Computed values

r²SCAN+rVV10 gives the (40-1) surface of Ge2SeS3 (Cm) (ending in S over S, from the bulk band edges) a conduction band minimum below the vacuum level of 4.74 eV.
r²SCAN predicts that dilute-limit Cr incorporation in D019 SnFe3 (remark: it replaces Fe; with a chemical potential of 0.0 eV for the replaced atom) has a ΔH_sol (elemental solute reference) of 0.54 eV.
r²SCAN gives the (131) surface plane of PdLaGe2 (Cmcm) (outermost layer Pd, subsurface Ge) a mean tensile surface stress (τ_11 + τ_22)/2 of 1.3 N/m.
r²SCAN with HSE06 band edges gives a magnesium-on-germanium antisite in Mg6GeO8 (Fm-3m) (remark: further charges may be stable) a charge-state transition level (1-/2-) referenced to the VBM of 2.81 eV and a charge-state transition level (1-/2-) under the CBM of 3.38 eV.
r²SCAN with HSE06 band edges predicts that substitutional aluminum on the zirconium site in ZrPdBi2O6 (C2) (in the growth that favours it most) (remark: further charges may be stable) has a defect formation energy E^f for a mid-gap Fermi level of -0.06 eV.
r²SCAN predicts that the (101) surface plane of In4CuPt (P4/mmm) (outermost layer 2 In, subsurface PtCu) has a vacuum work function of 4.13 eV.
r²SCAN predicts that the (11-1) surface plane of FeHC5O4 (C2/m) (outermost layer O, subsurface FeHC) has a surface energy σ of 0.40 J m-2.
r²SCAN gives the (010) surface plane of AlCuTeS (Cc) (outermost layer Al, subsurface TeS) a surface energy σ of 0.47 J m-2.
r²SCAN predicts that the (100) surface of Pd2HfIn (Fm-3m) (ending in half a plane of Pd over HfIn) has a mean tensile surface stress (τ_11 + τ_22)/2 of 2.4 N/m.
r²SCAN gives the (100) surface of YbSn (P4/mmm) (ending in half a plane of Sn over Yb) an out-of-plane displacement of outer tin atoms (positive away from the slab centre) of -0.43 Å.
r²SCAN gives the (11-20) surface plane of copper(I) thiocyanate (P6_3mc) (outermost layer CuSCN, subsurface CuSCN, from the bulk band edges) a conduction band minimum below the vacuum level of 2.72 eV.
r²SCAN predicts that the (100) surface plane of Mo2Er2C3 (C2/m) (outermost layer half a layer of C, subsurface Er) has an out-of-plane displacement of outer carbon atoms (positive away from the slab centre) of -0.26 Å.
r²SCAN with HSE06 band edges gives N on Mo's site in Mg3MoN4 (Pmn21) an emission FWHM at 300 K for hole capture in charge state -1 of 0.54 eV.
r²SCAN gives the Hf_Ti + Ti_Hf antisite pair in ordered BaHf0.125Ti0.875O3 (I4mm) (charge: 0) an antisite pair formation energy (nearby sites) of 0.02 eV.
r²SCAN+rVV10 gives ordered Mg0.5Cd0.5Te (P3m1) a NN Mg–Te separation of 2.79 Å and a NN Cd–Te separation of 2.82 Å.
r²SCAN gives the (111) surface plane of Ir2Zr4N (Fd-3m) (outermost layer Ir, subsurface 3 Zr) a vacuum work function of 3.72 eV.
r²SCAN+U gives the (011) surface plane of Co3Mg2O8 (P-1) (outermost layer O, subsurface O and MgCo) a surface energy σ of 1.32 J m-2.
r²SCAN predicts that Zn on Ga's site next to interstitial H in zinc-blende GaP (F-43m) has a metastable charge-state transition level (1-/2-) referenced to the VBM of 1.17 eV.
HSE06 predicts that substitutional yttrium on the zirconium site neighboring substitutional lanthanum on the zirconium site in zirconium silicate (I4_1/amd) (remark: a lower state of La_Zr–Y_Zr(+1) may be missing) has a charge-state transition level (1+/0) referenced to the VBM of 0.19 eV and a charge-state transition level (1+/0) under the CBM of 6.26 eV.
r²SCAN predicts that a neutral iron-site vacancy in Fe4TiSc (F-43m) (Fe-rich) has a formation energy E_f of 2.79 eV.
r²SCAN gives the (111) surface of CaBe13 (Fm-3c) (ending in half a plane of Ca over 3 Be) an out-of-plane displacement of outer calcium atoms (positive away from the slab centre) of 0.02 Å.
r²SCAN with HSE06 band edges gives substitutional magnesium on the lithium site in CuLiCO3 (P2_1/c) a charge-state transition level (1+/1-) referenced to the VBM of 2.41 eV and a charge-state transition level (1+/1-) under the CBM of 1.16 eV.
r²SCAN+rVV10 gives a neutral Ca vacancy in Ca4Rh (Cmce) (site 8f at 0 0.16 0.76, Ca-rich) an unrelaxed defect formation energy of 1.82 eV and a change in total magnetization of 0.0 Bohr magnetons.
r²SCAN+rVV10 with HSE06 band edges predicts that substitutional carbon on the phosphorus site in BeK4P2 (R-3m) has an unpaired-electron count n_unp at a net charge of +1 of 2, an unpaired-electron count n_unp at a net charge of 0 of 1 and an unpaired-electron count n_unp at a net charge of -1 of 0.00.
HSE06 predicts that the (100) surface plane of FeBi3O7 (P2_1) (outermost layer 2 Bi, subsurface O, from the bulk band edges) has an ionization potential (IP) of 5.32 eV.
r²SCAN+rVV10 with HSE06 band edges gives Tl vacancy in Tl3VSe4 (I-43m) (in the growth that favours it most) (remark: further charges may be stable) a defect formation energy E^f for a mid-gap Fermi level of 0.36 eV.
r²SCAN+rVV10 predicts that chromyl fluoride (P2_1/c) has an energy above hull (E_hull) of 115 meV/atom, an energy of cohesion of 4.27 eV per atom and a crystal density of 3.31 g/cc.
DD-RSH-CAM predicts that an interstitial hydrogen atom in calcium metavanadate (C2/m) has a charge-state transition level (1+/0) referenced to the VBM of 2.82 eV and a charge-state transition level (1+/0) under the CBM of 3.58 eV.
HSE06 predicts that the (10-10) surface plane of strontium hexagallate (P6_3/mmc) (outermost layer Sr (out of SrGa6O2), subsurface O, half a layer of O, Ga6O2 (out of SrGa6O2) and 2 O, from the bulk band edges) has a conduction band minimum below the vacuum level of 3.61 eV.
r²SCAN with HSE06 band edges predicts that the yttrium self-interstitial in YBS3O12 (C2/c) has an unpaired-electron count n_unp at a net charge of +3 of 0.00, an unpaired-electron count n_unp at a net charge of +1 of 0.00, an unpaired-electron count n_unp at a net charge of -1 of 0.00, an unpaired-electron count n_unp at a net charge of -2 of 1 and an unpaired-electron count n_unp at a net charge of -3 of 0.00.
r²SCAN with HSE06 band edges predicts that Zr on Lu's site in Lu2ZrO5 (Cmcm) (remark: further charges may be stable) has an unpaired-electron count n_unp at a net charge of +1 of 0.00 and an unpaired-electron count n_unp at a net charge of 0 of 1.
HSE06 predicts that the (102) surface plane of ordered AlAs0.5P0.5 (I-42d) (outermost layer Al2AsP, subsurface Al2AsP, from the bulk band edges) has an ionization potential (IP) of 5.99 eV.